{"formula": "tetragonal NaCuSc2Te4", "sg": "P4/mmm, No. 123", "xc": "AM05", "E_f [eV atom⁻¹]": -0.7}